Simulation summary

ordered Ga0.5Al1.5O3 (#6) was studied in PBEsol (remark: doubtful), where its harmonic average of the effective mass of holes over crystal directions equals 2.333 m0.